DFT results

K2MgPb (Cmcm)
functional: r2SCAN
mean atoms-in-molecules (AIM) charge on K: 0.72 e
mean atoms-in-molecules (AIM) charge on Mg: 0.98 e
mean atoms-in-molecules (AIM) charge on Pb: -2.42 e

Zn3In5 (Cmmm)
functional: r2SCAN
electronic density of states at the Fermi level N(EF): 0.37 per eV per atom

Y3Au2Al9 (Immm)
functional: r2SCAN
average Bader volume per Y atom: 16.3 Å3
average Bader volume per Au atom: 32.7 Å3
average Bader volume per Al atom: 17.0 Å3

Ba7Ir12B12 (R-3m)
functional: r2SCAN
PDOS(EF) of barium 5d orbitals per eV per atom of Ba: 0.26
PDOS(EF) of iridium 5d orbitals per eV per atom of Ir: 0.25
PDOS(EF) of boron 2p orbitals per eV per atom of B: 0.15